| compound | space group | system | method | remark | result |
|---|---|---|---|---|---|
| hydroxylated α-cristobalite SiO2(101) (single silanols, 4.9 OH/nm²) | - | C atom (in C5H7NiO2; bonded to O and 2 C; one of 2 alike) of the adsorbed product of the step O-H* + Ni(acac)2 → O-Ni(acac)* + Hacac, adsorbed at a surface density of 0.61 × 10¹⁴ per cm² | r2SCAN ΔSCF on r2SCAN+rVV10 geometries | its lab check passed, but had no case like this; the product may have lower forms | C 1s core ionization energy (relative to the vacuum level of the surface with no adsorbate, calibrated using one experimental peak) 292.69 eV |
| 2H-MoTe2 (P63/mmc) with Sn on 4.17% of the Mo sites (5.4×10²⁰ cm⁻³) | - | bulk layered crystal, periodic array of neutral dopants, at the undoped r2SCAN+rVV10 lattice, no spin-orbit coupling | LAK on r2SCAN+rVV10 geometries | not checked against measurements; the conduction band edge is ill-defined | energy shift upon doping of the lowest majority-spin level of the split conduction band minimum -0.339 eV; spectral weight of the lowest majority-spin level of the split conduction band minimum 11 %; doping-induced shift of the second-lowest sublevel of the split conduction band edge (majority spin) -0.066 eV; spectral weight of the second-lowest component of the split conduction band edge, spin majority 49 %; doping-induced energy shift of the 3rd-lowest sublevel of the split conduction band edge, majority spin 0.277 eV; share of spectral weight in the third-lowest sublevel of the split CBM, majority spin 17 % |
| wurtzite GaN | - | defect pair of Ga-site Zn and Ga-site Zn, charge 0, spin 1, about Cs symmetry, nucleus: N with 2 Ga at 1.93 Å and 2 Zn at 2.06 Å, with the most spin | DD-PBE0 on HSE06 geometries | probably depends on the cell's size | ¹⁴N Fermi contact hyperfine constant 8.59 MHz; nitrogen-14 anisotropic hyperfine parameter (A∥ − a)/2 10.7 MHz; ¹⁴N nuclear quadrupole coupling constant 2.98 MHz; Voronoi spin population of the atom 0.550 electrons |
| Al2O3/GaN(0001) with Ga_Al near the interface | - | 4.8 Å from the Ga-face GaN (0001) interface (interface 1) into the amorphous Al2O3, bonded to 4 O | TASK | one site in one model; the same calculation in HSE06 missed its lab check | spacing of the (q/q−1) and (q+1/q) charge transition levels, U_eff = ε(q/q−1) − ε(q+1/q), at q = -1 -0.40 eV |
| gaseous MgCpCl | - | name: chloro(cyclopentadienyl)magnesium | binary-encounter-Bethe (BEB) theory on Hartree-Fock orbitals with an ωB97M-V threshold | not checked against measurements | total electron impact ionisation cross-section at 70 eV 16.0 Å²; total electron impact ionisation cross-section at 100 eV 15.3 Å²; total electron impact ionisation cross-section at 200 eV 11.9 Å²; total electron impact ionisation cross-section at 500 eV 6.86 Å²; total electron impact ionisation cross-section at 1000 eV 4.13 Å² |
| P2O5-SiO2 glass with an atomic ratio Si:P of 8:1 (model composition Si32P4O74) | - | reaction Si-O + CH3OH → Si-OCH3 + H-O of one molecule with one Si-O bond, at one 1.63 Å bond picked for a low transition state, with the attacked Si bonded to 4 O, and the leaving O to 1 P and 1 Si at an angle of 155° to the bond, in the product | r2SCAN+rVV10 | the glass is a bond-switching model | separation between the Si under attack and the departing O 3.09 angstrom; distance between the attacked Si and the O of the molecule 1.64 angstrom; distance between the O of the molecule and the transferred H 1.47 angstrom; separation between the departing oxygen and the hydrogen being transferred 1.02 angstrom |
| orthorhombic C1 Mo2 | Pbcn | vacancy-mediated K diffusion, Mo-site substitution plus Mo vacancy, a < c < b cell convention | r2SCAN | not checked against measurements; activation energies built on it missed their lab check | migration energy along [20-1] 4.60 eV; upper limit on the migration energy for diffusion in all three dimensions 4.68 eV; E_saddle,max (solute hops) − E_min (solute–vacancy pair) 3.71 eV |
| C-doped m-Hf0.5Zr0.5O2 (P21/c), 1.56% of anion sites substituted, with 1.56% compensating O vacancies | - | stress-free, Hf16Zr16CO62 SQS supercell, one configuration | LDA | not checked against measurements | shortest axis of the pseudocubic unit cell 5.080 angstrom; middle pseudocubic lattice parameter 5.156 angstrom; longest pseudocubic lattice parameter 5.249 angstrom |